Simulation summary

Fe11Ru5 [P4/mmm], (210) surface by r²SCAN -> specific surface energy 2.72 J/m^2
tetragonal Ni₂CuO₄ [#141], (001) surface plane by r²SCAN -> specific surface energy 1.00 J/m^2
orthorhombic dititanium nitride [#63], (011) surface plane by r²SCAN -> specific surface energy 2.10 J/m^2
orthorhombic RuHfB₂ [#62], (111) surface plane by r²SCAN -> specific surface energy 2.77 J/m^2
monoclinic Al₃₁BSb₁₆P₁₆ [#5], (101̄) surface plane by r²SCAN -> specific surface energy 1.01 J/m^2
CsSbS2 [P21/c], (102) surface by r²SCAN -> specific surface energy 0.18 J/m^2
Sc5Si4 [Pnma], (121) surface by r²SCAN -> specific surface energy 1.49 J/m^2
monoclinic InBiO₄ [#13], (111) surface plane by r2SCAN+rVV10 -> specific surface energy 1.17 J/m^2
hexagonal Al₅Co₂ [#194], (101̄0) surface plane, no spin by r²SCAN -> specific surface energy 1.76 J/m^2
orthorhombic Bi₂SnSr₂ [#71], (011) surface plane by r²SCAN -> specific surface energy 0.43 J/m^2
hexagonal Re₂Hf [#194], (101̄1) surface plane by r²SCAN -> specific surface energy 3.16 J/m^2
tetragonal Zr₂Sb₂H [#115], (001) surface plane by r²SCAN -> specific surface energy 0.23 J/m^2
orthorhombic Zn₂SiO₅ [#44], (101) surface plane by r²SCAN -> specific surface energy 0.71 J/m^2
monoclinic GaFeMn₄ [#8], (310) surface plane by r²SCAN -> specific surface energy 1.64 J/m^2
monoclinic Co₂Fe₈Si [#12], (511̄) surface plane by r²SCAN -> specific surface energy 2.40 J/m^2
orthorhombic BeSiAs₂ [#33], (100) surface plane by r2SCAN+rVV10 -> specific surface energy 1.04 J/m^2
ZrNbTe4 [C2/m], (100) surface by r²SCAN -> specific surface energy 0.06 J/m^2
Pd6CuSb [C2/m], (31-2) surface by r²SCAN -> specific surface energy 1.31 J/m^2
monoclinic AlZn₁₁Sc [#12], (201̄) surface plane by r²SCAN -> specific surface energy 1.12 J/m^2
triclinic Ag₂₃NaS₈F₈ [#1], (011̄) surface plane by r²SCAN -> specific surface energy 0.36 J/m^2
cubic Zr₄O [#221], (111) surface plane by r²SCAN -> specific surface energy 1.81 J/m^2
monoclinic Ga₂Ag₂Te₃Se [#5], (201̄) surface plane by r2SCAN+rVV10 -> specific surface energy 0.45 J/m^2
CsSrH3 [Pm-3m], (210) surface by r²SCAN -> specific surface energy 0.41 J/m^2
rhombohedral B₂CS [#160], (0001) surface plane by r2SCAN+rVV10 -> specific surface energy 0.15 J/m^2
hexagonal Sn₃Rh₂ [#194], (101̄1) surface plane by r²SCAN -> specific surface energy 1.14 J/m^2
Sr2AuBi [Fm-3m], (110) surface by r²SCAN -> specific surface energy 0.54 J/m^2
BaCa2O3 [P-3m1], (10-12) surface by r²SCAN -> specific surface energy 0.50 J/m^2
orthorhombic FeNbP [#62], (112) surface plane, no spin by r²SCAN -> specific surface energy 2.42 J/m^2
cubic MoW₇ [#229], (211) surface plane by r²SCAN -> specific surface energy 3.65 J/m^2
orthorhombic CoLa₄O₈ [#65], (021) surface plane by r²SCAN -> specific surface energy 0.85 J/m^2
MgCd4Te5 [I-4], (121) surface by r2SCAN+rVV10 -> specific surface energy 0.51 J/m^2
tetragonal Bi₂LuO₄Cl [#123], (001) surface plane by r²SCAN -> specific surface energy 0.39 J/m^2